Computed values

Within r2SCAN+rVV10, orthorhombic SrCaRu$_{2}$O$_{6}$ [Imm2, #44] (remark: doubtful: it includes the strain energy of another functional's geometry) is found to have an energy of formation of -2.1 eV/atom.

monoclinic SnZn$_{3}$O$_{4}$ [Cm, #8] was studied in rSCAN (remark: doubtful: it includes the strain energy of another functional's geometry), where its energy of formation equals -1.4 eV/atom.

ZrSiO [P4/nmm] was studied in DFT-LDA (remark: doubtful: it includes the strain energy of another functional's geometry), where its energy of formation equals -2.0 eV/atom.

RuIrCuAl [P4mm] was studied in SevenNet-l3i5 (machine-learned potential), where its energy of formation equals -0.2 eV/atom.

orthorhombic Zn$_{3}$HgSTe$_{3}$ [Pmm2, #25] was studied in PET-OMat-S (machine-learned potential), where its energy of formation equals -0.4 eV/atom.

rhombohedral Y$_{3}$Sc$_{2}$N$_{5}$ [R$\bar{3}$m, #166] was studied in DFT (PBEsol), where its energy of formation equals -2.2 eV/atom.

orthorhombic ZrTiO$_{4}$ [Pmc2$_{1}$, #26] was studied in MACE-MPA-0 (machine-learned potential) (remark: doubtful: it relaxed to a cell whose proportions differ from the given one's by over 8%), where its energy of formation equals -3.3 eV/atom. As measured, ZrTiO4 (Pbcn) has a formation enthalpy of -2024.1 kJ/mol (298 K).

Within PET-OMat-S (machine-learned potential), tetragonal Zr$_{5}$SiN$_{8}$ [I$\bar{4}$, #82] is found to have an energy of formation of -1.4 eV/atom.

Within DFT (PBE), rhombohedral TaNbC$_{2}$ [R$\bar{3}$m, #166] is found to have an energy of formation of -0.7 eV/atom.

tetragonal NbSe$_{2}$ [I4$_{1}$/amd, #141] was studied in DFT (PBEsol), where its energy of formation equals -0.6 eV/atom.

Within DFT (PBEsol), PbZnSeTe [R3m] is found to have an energy of formation of -0.3 eV/atom.

HAsO3 [R-3] was studied in PBE+D3(BJ), where its energy of formation equals -0.8 eV/atom.